PBEsol run on CoNi3Cu3 (R3m), (11-20)-oriented surface, 3.7 Å thick layer finished: net magnetization = 0.6 μB/atom
LDA+U run on 2H-TaS2 (P63/mmc) finished: density of states N(E) averaged over approximately E_F ± 0.4 eV = 0.659 states/eV per atom
PBEsol+D3(BJ)-ATM run on BeSiP2 (I-42d) finished: volume = 16 Å³/atom
r²SCAN run on MgCdSe2 (P-4m2), Br substituting for Se, 1 in 16 finished: lattice parameter a = 4.305 Å, lattice parameter c = 6.052 Å, mean distance between the dopant and its 4 nearest neighbours = 2.867 Å, volume change per atom = 1.886 %